Relaxed structures from a DFT study of Si substituting for Cu at the coincidence interface of Al-terminated θ-CuAl2(001) with Ta-terminated WC-type TaN(0001)

They can include metastable forms and reference structures, such as a clean host or a free molecule. Learned potentials proposed many of the starting structures, and made any amorphous part.

A slab (Al62Cu31N45Ta60), relaxed in r2SCAN with the first 48 atoms held:
198
Lattice="6.0007 6.0007 0 -12.0015 6.0007 0 0 0 35.52" pbc="T T F"
N 1.68 2.054 13.746
N -9.531 5.256 13.701
N -1.928 5.659 13.749
N 5.671 6.046 13.747
N -4.745 6.469 13.737
N -7.523 7.259 13.728
N -5.535 9.249 13.729
N -1.137 2.862 13.8
N -3.934 3.651 13.75
N 3.668 4.057 13.757
N -6.737 4.447 13.77
N 0.883 4.844 13.791
N 2.879 6.842 13.792
N 0.071 7.654 13.776
N -2.721 8.462 13.771
Ta -2.366 4.076 15.233
Ta -5.137 4.861 15.187
Ta -7.973 5.676 15.172
Ta -0.339 6.023 15.22
Ta -10.721 6.429 15.155
Ta -3.154 6.846 15.186
Ta 1.687 8.048 15.224
Ta -8.712 8.436 15.191
Ta -3.969 9.682 15.174
Ta -6.727 10.421 15.196
Ta -1.525 1.22 15.271
Ta 0.488 3.234 15.269
Ta 2.478 5.23 15.32
Ta -5.948 7.657 15.251
Ta -1.124 8.832 15.311
Cu -6.841 4.748 17.242
Cu -3.059 8.53 17.239
Cu -9.945 7.494 17.337
Cu -5.804 11.642 17.342
Cu -2.603 2.602 17.419
Cu -0.912 4.29 17.423
Al -4.739 3.614 17.632
Al -9.335 5.018 17.601
Al -1.927 6.425 17.613
Al -4.758 6.456 17.589
Al 0.818 6.852 17.598
Al -8.035 9.699 17.561
Al -7.471 7.071 17.698
Al -5.394 9.16 17.7
Al -0.283 1.967 17.804
Al 1.44 4.119 17.8
Al 3.557 6.237 17.795
Al -1.16 8.836 18.72
Ta -1.534 1.257 6.513
Ta 0.467 3.257 6.513
Ta -2.331 4.054 6.514
Ta -5.13 4.853 6.507
Ta 2.467 5.257 6.514
Ta -7.932 5.655 6.5
Ta -0.331 6.055 6.515
Ta -10.735 6.458 6.503
Ta -3.13 6.854 6.507
Ta -5.932 7.655 6.5
Ta 1.669 8.055 6.515
Ta -8.734 8.458 6.504
Ta -1.129 8.854 6.508
Ta -3.931 9.655 6.5
Ta -6.734 10.458 6.504
N 1.665 2.059 7.98
N -1.133 2.856 7.989
N -3.932 3.654 7.987
N 3.665 4.059 7.981
N -6.732 4.454 7.979
N 0.868 4.856 7.99
N -9.534 5.257 7.973
N -1.931 5.655 7.987
N 5.665 6.059 7.98
N -4.732 6.455 7.978
N 2.867 6.856 7.99
N -7.534 7.258 7.973
N 0.069 7.655 7.988
N -2.731 8.455 7.979
N -5.534 9.258 7.973
Ta -1.528 1.251 9.416
Ta 0.472 3.252 9.415
Ta -2.326 4.05 9.414
Ta -5.126 4.849 9.405
Ta 2.473 5.251 9.417
Ta -7.927 5.65 9.396
Ta -0.326 6.05 9.416
Ta -10.729 6.452 9.398
Ta -3.126 6.85 9.405
Ta -5.927 7.65 9.397
Ta 1.674 8.05 9.416
Ta -8.729 8.452 9.401
Ta -1.125 8.849 9.409
Ta -3.927 9.65 9.396
Ta -6.729 10.452 9.401
N -9.531 5.253 10.846
N 1.667 2.058 10.859
N -1.131 2.853 10.879
N -3.93 3.651 10.87
N 3.667 4.057 10.863
N -6.73 4.449 10.861
N 0.871 4.853 10.88
N -1.928 5.653 10.87
N 5.666 6.056 10.86
N -4.731 6.454 10.858
N 2.871 6.853 10.88
N -7.53 7.255 10.851
N 0.07 7.653 10.875
N -2.726 8.454 10.861
N -5.532 9.254 10.851
Ta -1.529 1.252 12.337
Ta 0.471 3.251 12.336
Ta -2.327 4.05 12.325
Ta -5.129 4.849 12.311
Ta 2.473 5.251 12.34
Ta -7.926 5.649 12.294
Ta -0.324 6.051 12.329
Ta -10.731 6.453 12.293
Ta -3.126 6.853 12.31
Ta -5.928 7.652 12.303
Ta 1.673 8.048 12.329
Ta -8.728 8.453 12.304
Ta -1.126 8.85 12.333
Ta -3.925 9.65 12.295
Ta -6.73 10.452 12.305
Cu -3.769 1.947 19.334
Cu -9.154 8.403 19.321
Cu -6.719 10.819 19.311
Cu -6.241 5.25 19.436
Cu -0.307 5.466 19.363
Cu -3.54 7.929 19.453
Al -2.236 3.907 19.852
Al -10.601 6.292 19.87
Al -1.477 1.129 20.352
Al 0.558 3.175 20.382
Al -7.414 7.167 20.638
Al -5.468 9.101 20.638
Al -2.683 10.296 20.624
Al -5.473 3.143 20.727
Al 3.42 4.265 20.726
Al -4.186 5.875 20.747
Al 1.561 6.116 20.755
Al -1.444 7.212 20.799
Cu -6.377 11.226 21.628
Cu -3.399 2.209 21.689
Cu -0.516 5.121 21.726
Cu -9.514 8.076 21.654
Cu -6.484 5.155 21.785
Cu -3.499 8.126 21.847
Al 0.455 1.263 22.846
Al 1.544 4.158 22.918
Al 3.5 6.14 22.89
Al -7.411 9.118 22.893
Al -1.452 3.171 22.979
Al -4.377 4.189 23.025
Al -8.576 6.052 22.962
Al -5.523 7.195 23.014
Al 0.463 7.236 23.029
Al -1.51 9.121 23.001
Al -2.515 6.089 23.106
Al -4.466 10.132 23.069
Cu -6.48 11.246 24.004
Cu -3.454 2.122 24.116
Cu -6.479 5.118 24.14
Cu -9.464 8.136 24.064
Cu -0.416 5.179 24.171
Cu -3.541 8.105 24.332
Cu -5.829 9.04 25.024
Cu -2.59 4.235 25.131
Al -1.425 1.232 25.247
Al 3.556 4.151 25.249
Al -10.436 6.179 25.246
Al -7.418 7.139 25.238
Al 0.536 3.039 25.259
Al -5.405 3.114 25.313
Al 1.687 6.122 25.315
Al -1.428 7.302 25.319
Al -4.446 5.929 25.378
Al -2.582 10.23 25.351
Cu -6.42 11.155 26.368
Cu -6.536 5.009 26.546
Al -0.558 5.153 26.619
Cu -9.383 8.133 26.571
Cu -3.45 2.233 26.7
Al -3.88 8.149 26.782
Al -7.048 8.863 27.344
Al -1.191 2.791 27.505
Al 1.778 4.164 27.515
Al -3.064 4.838 27.544
Al -4.288 10.647 27.639
Al 3.731 6.129 27.678
Al 0.678 1.059 27.793
Al -8.219 6.364 27.778
Al -5.269 3.425 28.037
Al 1.088 6.716 28.006
Al -1.934 9.658 28.099
Al -5.309 6.326 28.204
Al -1.614 7.058 28.154
Cu -6.385 10.8 28.766
Al -5.16 8.678 29.313

A slab (Al62Cu30N45SiTa60), relaxed in r2SCAN with the first 48 atoms held:
198
Lattice="6.0007 6.0007 0 -12.0015 6.0007 0 0 0 35.52" pbc="T T F"
N 1.68 2.054 13.746
N -9.531 5.256 13.701
N -1.928 5.659 13.749
N 5.671 6.046 13.747
N -4.745 6.469 13.737
N -7.523 7.259 13.728
N -5.535 9.249 13.729
N -1.137 2.862 13.8
N -3.934 3.651 13.75
N 3.668 4.057 13.757
N -6.737 4.447 13.77
N 0.883 4.844 13.791
N 2.879 6.842 13.792
N 0.071 7.654 13.776
N -2.721 8.462 13.771
Ta -2.366 4.076 15.233
Ta -5.137 4.861 15.187
Ta -7.973 5.676 15.172
Ta -0.339 6.023 15.22
Ta -10.721 6.429 15.155
Ta -3.154 6.846 15.186
Ta 1.687 8.048 15.224
Ta -8.712 8.436 15.191
Ta -3.969 9.682 15.174
Ta -6.727 10.421 15.196
Ta -1.525 1.22 15.271
Ta 0.488 3.234 15.269
Ta 2.478 5.23 15.32
Ta -5.948 7.657 15.251
Ta -1.124 8.832 15.311
Cu -6.841 4.748 17.242
Cu -3.059 8.53 17.239
Cu -9.945 7.494 17.337
Cu -5.804 11.642 17.342
Cu -2.603 2.602 17.419
Cu -0.912 4.29 17.423
Al -4.739 3.614 17.632
Al -9.335 5.018 17.601
Al -1.927 6.425 17.613
Al -4.758 6.456 17.589
Al 0.818 6.852 17.598
Al -8.035 9.699 17.561
Al -7.471 7.071 17.698
Al -5.394 9.16 17.7
Al -0.283 1.967 17.804
Al 1.44 4.119 17.8
Al 3.557 6.237 17.795
Al -1.16 8.836 18.72
Ta -1.534 1.257 6.513
Ta 0.467 3.257 6.513
Ta -2.331 4.054 6.514
Ta -5.13 4.853 6.507
Ta 2.467 5.257 6.514
Ta -7.932 5.655 6.5
Ta -0.331 6.055 6.515
Ta -10.735 6.458 6.503
Ta -3.13 6.854 6.507
Ta -5.932 7.655 6.5
Ta 1.669 8.055 6.515
Ta -8.734 8.458 6.504
Ta -1.129 8.854 6.508
Ta -3.931 9.655 6.5
Ta -6.734 10.458 6.504
N 1.665 2.059 7.98
N -1.133 2.856 7.989
N -3.932 3.654 7.987
N 3.665 4.059 7.981
N -6.732 4.454 7.979
N 0.868 4.856 7.99
N -9.534 5.257 7.973
N -1.931 5.655 7.987
N 5.665 6.059 7.98
N -4.732 6.455 7.978
N 2.867 6.856 7.99
N -7.534 7.258 7.973
N 0.069 7.655 7.988
N -2.731 8.455 7.979
N -5.534 9.258 7.973
Ta -1.528 1.251 9.416
Ta 0.472 3.252 9.416
Ta -2.326 4.05 9.414
Ta -5.126 4.849 9.405
Ta 2.473 5.252 9.417
Ta -7.927 5.65 9.396
Ta -0.326 6.05 9.416
Ta -10.729 6.452 9.399
Ta -3.126 6.85 9.405
Ta -5.927 7.65 9.397
Ta 1.674 8.05 9.416
Ta -8.729 8.452 9.401
Ta -1.125 8.849 9.409
Ta -3.927 9.65 9.396
Ta -6.729 10.452 9.401
N -9.531 5.253 10.846
N 1.668 2.058 10.859
N -1.131 2.853 10.879
N -3.93 3.651 10.87
N 3.667 4.057 10.863
N -6.73 4.449 10.861
N 0.871 4.853 10.88
N -1.928 5.653 10.87
N 5.666 6.056 10.86
N -4.731 6.454 10.858
N 2.87 6.853 10.88
N -7.53 7.255 10.851
N 0.07 7.653 10.875
N -2.726 8.454 10.861
N -5.532 9.254 10.851
Ta -1.529 1.252 12.337
Ta 0.471 3.252 12.336
Ta -2.327 4.05 12.325
Ta -5.129 4.849 12.311
Ta 2.473 5.251 12.34
Ta -7.926 5.649 12.295
Ta -0.324 6.051 12.329
Ta -10.731 6.453 12.293
Ta -3.126 6.852 12.31
Ta -5.928 7.652 12.303
Ta 1.672 8.048 12.33
Ta -8.728 8.453 12.305
Ta -1.126 8.85 12.333
Ta -3.925 9.65 12.295
Ta -6.73 10.452 12.306
Cu -3.773 1.938 19.337
Cu -9.182 8.409 19.334
Cu -6.71 10.827 19.328
Cu -6.258 5.282 19.419
Cu -0.318 5.458 19.374
Cu -3.546 8.011 19.457
Al -2.243 3.902 19.831
Al -10.611 6.296 19.869
Al -1.473 1.131 20.373
Al 0.539 3.179 20.41
Al -8.677 4.34 20.595
Al -7.411 7.214 20.64
Al -5.474 3.167 20.707
Al -4.222 5.978 20.711
Al 1.592 6.068 20.736
Al -5.469 9.123 20.689
Al 3.455 4.229 20.758
Al -1.453 7.227 20.778
Cu -3.405 2.208 21.682
Cu -9.526 8.069 21.683
Cu -6.381 11.228 21.674
Cu -0.524 5.144 21.757
Cu -6.474 5.202 21.752
Cu -3.472 8.204 21.86
Al 0.415 1.269 22.872
Al -4.323 4.24 22.914
Al 3.488 6.13 22.899
Al -1.466 9.189 22.945
Al -1.477 3.18 22.986
Al 1.496 4.181 22.952
Al -8.58 6.06 22.973
Al 0.483 7.215 22.956
Al -5.467 7.27 23.034
Al -7.403 9.125 22.961
Al -2.514 6.172 23.07
Al -4.479 10.127 23.151
Cu -3.495 2.09 24.104
Cu -6.452 5.213 24.093
Cu -9.522 8.149 24.082
Cu -6.517 11.255 24.084
Cu -0.525 5.209 24.255
Cu -3.469 8.184 24.461
Al -1.194 7.474 25.129
Al 0.387 3.09 25.243
Al -5.288 3.326 25.203
Al 3.437 4.213 25.234
Al -4.281 5.983 25.191
Al -7.465 7.24 25.25
Cu -5.833 9.128 25.201
Al -1.506 1.235 25.276
Cu -2.595 4.071 25.268
Al -10.441 6.098 25.257
Al -8.39 4.251 25.397
Al 1.511 6.107 25.384
Cu -6.337 5.226 26.494
Cu -9.511 8.144 26.547
Cu -6.523 11.193 26.548
Cu -3.672 2.132 26.718
Al -1.005 5.416 26.789
Al -5.502 7.469 27.161
Al -2.829 7.674 27.191
Al -4.43 10.157 27.246
Al 0.425 1.246 27.511
Al -1.509 2.937 27.51
Al -3.863 4.659 27.5
Al 3.463 6.016 27.532
Al 1.387 4.069 27.555
Al -8.412 6.215 27.626
Al -0.255 8.823 27.562
Al -7.536 9.197 27.597
Al 0.988 6.593 28.166
Al -6.126 5.317 28.975
Al -2.303 9.825 28.96
Al -4.328 8.385 29.393
Si -6.686 7.742 29.479

A slab (Al62Cu31N45Ta60), relaxed in r2SCAN with the first 48 atoms held:
198
Lattice="6.0007 6.0007 0 -12.0015 6.0007 0 0 0 35.52" pbc="T T F"
N 1.68 2.054 13.746
N -9.531 5.256 13.701
N -1.928 5.659 13.749
N 5.671 6.046 13.747
N -4.745 6.469 13.737
N -7.523 7.259 13.728
N -5.535 9.249 13.729
N -1.137 2.862 13.8
N -3.934 3.651 13.75
N 3.668 4.057 13.757
N -6.737 4.447 13.77
N 0.883 4.844 13.791
N 2.879 6.842 13.792
N 0.071 7.654 13.776
N -2.721 8.462 13.771
Ta -2.366 4.076 15.233
Ta -5.137 4.861 15.187
Ta -7.973 5.676 15.172
Ta -0.339 6.023 15.22
Ta -10.721 6.429 15.155
Ta -3.154 6.846 15.186
Ta 1.687 8.048 15.224
Ta -8.712 8.436 15.191
Ta -3.969 9.682 15.174
Ta -6.727 10.421 15.196
Ta -1.525 1.22 15.271
Ta 0.488 3.234 15.269
Ta 2.478 5.23 15.32
Ta -5.948 7.657 15.251
Ta -1.124 8.832 15.311
Cu -6.841 4.748 17.242
Cu -3.059 8.53 17.239
Cu -9.945 7.494 17.337
Cu -5.804 11.642 17.342
Cu -2.603 2.602 17.419
Cu -0.912 4.29 17.423
Al -4.739 3.614 17.632
Al -9.335 5.018 17.601
Al -1.927 6.425 17.613
Al -4.758 6.456 17.589
Al 0.818 6.852 17.598
Al -8.035 9.699 17.561
Al -7.471 7.071 17.698
Al -5.394 9.16 17.7
Al -0.283 1.967 17.804
Al 1.44 4.119 17.8
Al 3.557 6.237 17.795
Al -1.16 8.836 18.72
Ta -1.534 1.257 6.514
Ta 0.467 3.257 6.513
Ta -2.331 4.055 6.514
Ta -5.13 4.853 6.507
Ta 2.467 5.257 6.514
Ta -7.932 5.655 6.5
Ta -0.331 6.055 6.515
Ta -10.735 6.458 6.503
Ta -3.13 6.854 6.507
Ta -5.932 7.655 6.5
Ta 1.669 8.055 6.515
Ta -8.735 8.458 6.504
Ta -1.13 8.854 6.508
Ta -3.931 9.655 6.5
Ta -6.734 10.458 6.504
N 1.665 2.059 7.98
N -1.133 2.856 7.989
N -3.932 3.654 7.987
N 3.665 4.059 7.981
N -6.732 4.454 7.979
N 0.867 4.856 7.99
N -9.534 5.257 7.973
N -1.931 5.655 7.987
N 5.665 6.059 7.98
N -4.732 6.455 7.978
N 2.867 6.857 7.99
N -7.534 7.258 7.973
N 0.069 7.655 7.988
N -2.731 8.455 7.979
N -5.534 9.258 7.973
Ta -1.528 1.251 9.416
Ta 0.472 3.252 9.416
Ta -2.326 4.05 9.414
Ta -5.126 4.849 9.405
Ta 2.473 5.252 9.417
Ta -7.927 5.65 9.396
Ta -0.326 6.05 9.416
Ta -10.729 6.452 9.399
Ta -3.126 6.85 9.405
Ta -5.927 7.651 9.397
Ta 1.674 8.05 9.416
Ta -8.729 8.453 9.401
Ta -1.125 8.849 9.409
Ta -3.927 9.65 9.396
Ta -6.729 10.452 9.401
N -9.531 5.253 10.846
N 1.667 2.058 10.859
N -1.131 2.853 10.879
N -3.93 3.651 10.87
N 3.667 4.057 10.863
N -6.73 4.449 10.861
N 0.871 4.853 10.88
N -1.928 5.653 10.87
N 5.666 6.056 10.86
N -4.731 6.454 10.858
N 2.87 6.853 10.88
N -7.53 7.255 10.851
N 0.07 7.653 10.875
N -2.726 8.454 10.861
N -5.532 9.254 10.851
Ta -1.529 1.252 12.337
Ta 0.471 3.252 12.336
Ta -2.327 4.05 12.325
Ta -5.129 4.849 12.311
Ta 2.473 5.251 12.34
Ta -7.926 5.649 12.295
Ta -0.324 6.051 12.329
Ta -10.731 6.453 12.293
Ta -3.126 6.853 12.311
Ta -5.928 7.652 12.303
Ta 1.672 8.048 12.33
Ta -8.728 8.453 12.305
Ta -1.126 8.85 12.333
Ta -3.925 9.65 12.295
Ta -6.73 10.452 12.306
Cu -3.776 1.937 19.334
Cu -9.162 8.394 19.329
Cu -6.704 10.81 19.317
Cu -6.263 5.269 19.437
Cu -0.327 5.463 19.372
Cu -3.537 8.007 19.463
Al -2.246 3.9 19.836
Al -10.601 6.283 19.886
Al -1.463 1.126 20.358
Al 0.552 3.17 20.397
Al -8.653 4.326 20.62
Al -5.472 3.168 20.716
Al 3.453 4.23 20.741
Al -4.224 5.985 20.724
Al 1.584 6.07 20.731
Al -7.39 7.203 20.651
Al -5.456 9.113 20.694
Al -1.442 7.245 20.787
Cu -6.374 11.225 21.647
Cu -3.399 2.197 21.671
Cu -0.524 5.135 21.745
Cu -9.503 8.063 21.671
Cu -6.449 5.195 21.796
Cu -3.46 8.197 21.883
Al 0.443 1.256 22.84
Al -1.454 3.147 22.95
Al -4.298 4.225 22.928
Al 1.512 4.161 22.934
Al 3.504 6.112 22.877
Al -7.384 9.12 22.93
Al -8.543 6.051 22.992
Al 0.476 7.22 22.963
Al -1.483 9.195 23.015
Al -2.496 6.179 23.056
Al -5.435 7.263 23.091
Al -4.456 10.119 23.144
Cu -3.481 2.056 24.08
Cu -9.502 8.133 24.065
Cu -6.492 11.27 24.05
Cu -6.404 5.205 24.158
Cu -0.505 5.181 24.222
Cu -3.475 8.177 24.575
Cu -5.85 9.163 25.134
Al 0.408 3.067 25.231
Al -5.248 3.287 25.232
Al 3.492 4.178 25.224
Al -4.1 5.861 25.189
Al -10.373 6.051 25.218
Al -1.169 7.439 25.16
Al -1.493 1.215 25.265
Cu -2.464 3.911 25.3
Al -7.442 7.232 25.269
Al 1.539 6.064 25.351
Al -8.282 4.238 25.534
Cu -9.461 8.122 26.52
Cu -6.47 11.207 26.511
Cu -6.196 5.293 26.566
Cu -3.632 2.066 26.726
Al -0.955 5.305 26.752
Al -5.215 7.578 26.926
Al -4.367 10.238 27.29
Al -2.562 7.537 27.369
Al 0.539 1.186 27.524
Al -3.703 4.585 27.522
Al 3.468 5.927 27.503
Al -7.412 9.173 27.546
Al -1.444 2.826 27.557
Al 1.413 4.015 27.552
Al -0.059 8.92 27.695
Al -8.221 6.369 27.788
Al 0.966 6.548 28.113
Al -2.211 9.872 28.929
Al -5.901 5.259 29.103
Cu -6.452 7.572 29.09
Al -4.193 8.272 29.355

A slab (Al62Cu30N45SiTa60), relaxed in r2SCAN with the first 48 atoms held:
198
Lattice="6.0007 6.0007 0 -12.0015 6.0007 0 0 0 35.52" pbc="T T F"
N 1.68 2.054 13.746
N -9.531 5.256 13.701
N -1.928 5.659 13.749
N 5.671 6.046 13.747
N -4.745 6.469 13.737
N -7.523 7.259 13.728
N -5.535 9.249 13.729
N -1.137 2.862 13.8
N -3.934 3.651 13.75
N 3.668 4.057 13.757
N -6.737 4.447 13.77
N 0.883 4.844 13.791
N 2.879 6.842 13.792
N 0.071 7.654 13.776
N -2.721 8.462 13.771
Ta -2.366 4.076 15.233
Ta -5.137 4.861 15.187
Ta -7.973 5.676 15.172
Ta -0.339 6.023 15.22
Ta -10.721 6.429 15.155
Ta -3.154 6.846 15.186
Ta 1.687 8.048 15.224
Ta -8.712 8.436 15.191
Ta -3.969 9.682 15.174
Ta -6.727 10.421 15.196
Ta -1.525 1.22 15.271
Ta 0.488 3.234 15.269
Ta 2.478 5.23 15.32
Ta -5.948 7.657 15.251
Ta -1.124 8.832 15.311
Cu -6.841 4.748 17.242
Cu -3.059 8.53 17.239
Cu -9.945 7.494 17.337
Cu -5.804 11.642 17.342
Cu -2.603 2.602 17.419
Cu -0.912 4.29 17.423
Al -4.739 3.614 17.632
Al -9.335 5.018 17.601
Al -1.927 6.425 17.613
Al -4.758 6.456 17.589
Al 0.818 6.852 17.598
Al -8.035 9.699 17.561
Al -7.471 7.071 17.698
Al -5.394 9.16 17.7
Al -0.283 1.967 17.804
Al 1.44 4.119 17.8
Al 3.557 6.237 17.795
Al -1.16 8.836 18.72
Ta -1.534 1.257 6.514
Ta 0.467 3.257 6.514
Ta -2.331 4.054 6.514
Ta -5.13 4.853 6.507
Ta 2.467 5.257 6.514
Ta -7.932 5.655 6.5
Ta -0.331 6.055 6.515
Ta -10.735 6.458 6.503
Ta -3.13 6.854 6.507
Ta -5.932 7.655 6.5
Ta 1.669 8.055 6.515
Ta -8.734 8.458 6.504
Ta -1.129 8.854 6.508
Ta -3.931 9.655 6.5
Ta -6.734 10.458 6.504
N 1.665 2.059 7.98
N -1.133 2.856 7.989
N -3.932 3.654 7.987
N 3.665 4.059 7.981
N -6.732 4.454 7.979
N 0.868 4.856 7.99
N -9.534 5.257 7.973
N -1.931 5.655 7.987
N 5.665 6.059 7.98
N -4.732 6.455 7.978
N 2.868 6.856 7.99
N -7.534 7.258 7.973
N 0.069 7.655 7.988
N -2.731 8.455 7.979
N -5.534 9.258 7.973
Ta -1.528 1.251 9.416
Ta 0.472 3.252 9.416
Ta -2.326 4.05 9.415
Ta -5.126 4.849 9.405
Ta 2.473 5.251 9.417
Ta -7.927 5.65 9.396
Ta -0.326 6.05 9.416
Ta -10.729 6.452 9.399
Ta -3.126 6.85 9.405
Ta -5.927 7.651 9.397
Ta 1.674 8.05 9.416
Ta -8.729 8.452 9.401
Ta -1.125 8.849 9.409
Ta -3.926 9.65 9.396
Ta -6.729 10.452 9.401
N -9.531 5.253 10.846
N 1.668 2.058 10.859
N -1.13 2.853 10.879
N -3.93 3.651 10.87
N 3.667 4.057 10.863
N -6.73 4.449 10.861
N 0.871 4.853 10.88
N -1.928 5.653 10.87
N 5.666 6.056 10.86
N -4.731 6.454 10.858
N 2.871 6.853 10.88
N -7.53 7.255 10.851
N 0.071 7.653 10.875
N -2.726 8.454 10.861
N -5.532 9.254 10.851
Ta -1.529 1.252 12.337
Ta 0.471 3.251 12.337
Ta -2.327 4.05 12.325
Ta -5.129 4.849 12.311
Ta 2.473 5.251 12.34
Ta -7.926 5.649 12.295
Ta -0.324 6.051 12.329
Ta -10.73 6.453 12.293
Ta -3.126 6.853 12.311
Ta -5.928 7.652 12.303
Ta 1.673 8.048 12.33
Ta -8.728 8.453 12.305
Ta -1.126 8.851 12.333
Ta -3.925 9.65 12.295
Ta -6.73 10.452 12.306
Cu -9.143 8.401 19.325
Cu -6.727 10.852 19.315
Cu -3.767 1.967 19.364
Cu -6.333 5.248 19.443
Cu -0.296 5.463 19.358
Cu -3.575 7.986 19.45
Al -2.271 3.955 19.833
Al -10.62 6.302 19.877
Al -1.5 1.157 20.382
Al 0.548 3.181 20.385
Al -2.698 10.305 20.618
Al -5.519 3.129 20.724
Al 3.426 4.275 20.723
Al -4.261 5.915 20.674
Al -7.406 7.187 20.663
Al -5.485 9.144 20.652
Al 1.554 6.118 20.772
Al -1.478 7.208 20.767
Cu -0.543 5.114 21.72
Cu -9.508 8.074 21.652
Cu -6.388 11.253 21.654
Cu -3.449 2.192 21.757
Cu -6.519 5.15 21.804
Cu -3.525 8.138 21.843
Al 0.459 1.297 22.838
Al -4.46 4.165 22.939
Al 1.565 4.174 22.854
Al 3.516 6.157 22.916
Al -7.383 9.163 22.891
Al -1.473 3.18 22.982
Al -8.572 6.049 22.992
Al -2.552 6.046 22.967
Al -5.555 7.191 22.994
Al 0.406 7.236 23.036
Al -1.55 9.112 23.006
Al -4.476 10.129 23.095
Cu -9.448 8.158 24.066
Cu -6.471 11.323 24.089
Cu -3.514 2.164 24.173
Cu -6.506 5.115 24.206
Cu -0.432 5.179 24.195
Cu -3.637 8.064 24.366
Al -4.165 5.632 25.1
Cu -5.893 9.18 25.056
Al -1.315 1.346 25.227
Al 0.611 3.178 25.165
Al 3.599 4.193 25.2
Al -10.365 6.121 25.175
Al 1.643 6.026 25.287
Al -1.562 7.099 25.264
Al -7.447 7.196 25.282
Al -5.709 3.074 25.388
Al -2.47 10.06 25.421
Cu -2.23 4.026 25.49
Si -3.516 2.242 26.483
Cu -6.28 5.252 26.638
Al -5.059 7.516 26.675
Cu -9.334 8.102 26.662
Cu -6.279 11.495 26.651
Al -0.429 5.074 26.931
Cu -4.394 9.82 27.086
Al 2.1 4.307 27.448
Al -7.063 9.354 27.446
Al 0.188 2.071 27.51
Al -2.983 5.732 27.517
Al 3.885 6.463 27.834
Al -1.091 7.715 27.793
Al -10.123 6.07 27.92
Al -8.091 4.224 28.139
Al -7.585 6.888 28.11
Al -5.011 3.563 28.154
Al 1.308 6.738 28.19
Al -2.109 3.304 28.275
Al -3.566 8.091 28.845
Al -5.307 6.029 29.106
